Calculated properties

ωB97M-V/C-PCM//B3LYP-D4 run on Ga–O bond cleavage in GaF2(H2O)-OGa(OH)2(H2O) (a cluster model of Ga2O3) by F⁻ in aqueous solution, 3 additional explicit water molecules, 1 M etchant, pathway in which the metal first binds the incoming group (remark: this method missed its lab check; includes the metal's uptake of water; the metal may hold too few waters; forms with a further bridge, which can be much lower, were left out) finished: Gibbs free energy of the reactant complex relative to the separated reactants at 25 °C = -49.3 kJ/mol, ΔG of the intermediate vs. separated reactants (bond intact, new ligand other than H2O on the metal, 25 °C) = -61.3 kJ/mol, product-complex free energy at 25 °C, referenced to the free reactants = -55.7 kJ/mol